First-principles data

TaNbSnTe₆ (Cm) by HSE06 (remark: doubtful: it includes the strain energy of another functional's geometry) → alloy formation enthalpy from the C2/m parent compounds Ta₂SnTe₆ and Nb₂SnTe₆ -0.678 meV/atom